According to DFT (r2SCAN), N substituting for O in Ra2LuMoO6 (space group I4/mmm) (1 in 18) has an a-axis lattice constant of 5.941 Å, a unit cell dimension c of 8.454 Å, a ⟨d_NN⟩ (dopant site, 2-fold coordination) of 2.061 Å and a relative change in volume per atom of 0.491 %.
At the hybrid DFT (HSE06) level, a Ni-for-Co substitution (NiCo) in CCoRh2Sc (space group P4/mmm, tetragonal) (1 in 6) shows a N(E) within ~0.4 eV of E_F of 0.197 states/eV per atom.